revTPSS gives TaMoPt4 (Pmmm, #47) an average DOS within approximately ±0.2 eV of the Fermi level of 0.581 states/eV per atom.
r2SCAN+D3(BJ) gives CaAs (P6_3/mmc, #194) (started as NiAs type) an average DOS within approximately ±0.2 eV of the Fermi level of 0.754 states/eV per atom and a mean Fermi velocity ⟨vF⟩ of 4.700 10⁵ m/s.